{"compound": "Y9In3N2", "space_group": "P-3m1", "system": "chlorine atom occupying a nitrogen lattice site, 1 in 4", "method": "r²SCAN", "cell parameter a [angstrom]": 6.903, "lattice parameter c [angstrom]": 8.502, "⟨d⟩ from the doped site to its 6 NNs [angstrom]": 2.587, "volumetric strain based on volume per atom [%]": 3.105}
{"compound": "Zr3N4 (11-20) surface", "space_group": "R-3m", "system": "8.5 Å film", "method": "GGA-PBEsol", "γ_surf [J m⁻²]": 2.17}